## Ni₄Co₂FeMn (P4/mmm), substitutional Ir impurity at the Co site (next to 4 Mn and 8 Ni), 1 in 8
MACE-MPA-0 (machine-learned potential) results
substitution energy: -0.30 eV

## NiHfP2 (P4/nmm), Co substituting for Ni, 1 in 8
MS1 results
remark: doubtful: it includes the strain energy of another functional's geometry
substitution energy: -0.04 eV

## WZn₂MgO₆ (R3), substitutional In impurity at the Zn site (3-fold site), 1 in 8
optB86b-vdW results
remark: doubtful: it includes the strain energy of another functional's geometry
substitution energy: 0.93 eV

## NiCo₈Fe (Pm), substitutional Al impurity at the Fe site, 1 in 4
r²SCAN results
substitution energy: -0.74 eV